rhombohedral Bi by OFR2 (remark: doubtful) → density of states within about 0.4 eV of the Fermi energy 0.168 states/eV per atom